{"compound": "ordered In₀.₂₅Al₀.₇₅P", "space_group": "P-43m", "system": "C interstitial, ordered phase of the alloy", "method": "DD-RSH-CAM", "d_min(C–P), q = +2 [angstrom]": 1.76, "d_min(C–P), q = +1 [angstrom]": 1.79, "d_min(C–P), q = 0 [angstrom]": 1.77, "d_min(C–P), q = -1 [angstrom]": 1.77, "d_min(C–P), q = -2 [angstrom]": 1.84}